Simulation summary

crystal, space group, case, theory, remark, O 1s XPS chemical shift vs. the equivalent site in the defect-free crystal [eV], O 1s core-level binding energy shift relative to the average over O sites in the perfect crystal [eV], initial-state contribution to the O 1s core-level shift relative to the same site in the perfect crystal [eV], screening contribution to the O 1s binding-energy shift with respect to the corresponding site in the pristine crystal [eV]
InGaZnO₄, P2/m, "Li_Zn–Sn_In, Ga and Zn ordered in rows, charge 0, on the In site with 6 O at 2.17 to 2.23 Å, atom: O with 1 Li at 2.00 Å, 1 Sn at 2.05 Å and 2 In at 2.16 to 2.18 Å, 2.0 Å from the defect", r2SCAN ΔSCF, such values missed their lab check, 0.03, -0.21, -0.03, 0.06